LaIrP(110) surface [I4₁md, no. 109] by PBE -> surface energy 1.02 J/m2
Mg3BN3 [P63/mmc] by the study of doping limits (r2SCAN, against HSE06's band edges) -> p-type doping limit above the VBM 0.42 eV, n-type doping limit below the conduction band minimum -1.20 eV, larger of the n-type and p-type doping limits 0.42 eV
Al2O3: α-Al2O3 with 1 Mg and 2 H added, and 1 Al removed, in charge state +1, structure ff8786 by our DFT code (PBEsol) -> total energy change from the initial state -0.43 eV
4H-SiC, doped with 10^19.95 cm⁻³ Al, grown at 1200 °C with anion share 1 and 10^−1 bar of hydrogen by VASP (PBEsol) (remark: hydrogen from H2 or its compound with the anion, whichever gives it the lower chemical potential) -> log10 of the hole concentration in cm⁻³ 19.32, log₁₀ of the charge carried by compensating defects in e per cm³ 15.16, μ − μ_sat 0.274 eV
CsInZr₂O₆ [P-31m, no. 162] by r2SCAN+rVV10 -> density 4.50 g/cc, energy relative to competing phases 127 meV per atom, E_coh 6.13 eV/atom
chalcopyrite copper aluminum disulfide by r2SCAN, with faces that PET-OMat relaxed and DFT didn't -> E_f of a 5 nm particle (ML-relaxed slabs, no DFT relaxation) -0.897 eV/atom
tantalum oxide dichloride [P2/m, no. 10] by r2SCAN+rVV10 -> enthalpy of formation -2.14 eV/atom [measured: TaOCl2 (phase not stated): formation enthalpy -188 kcal/mol]
1T-SiTe2 [P-3m1] by r2SCAN+D4 -> exfoliation energy per unit area 15.7 meV/Å²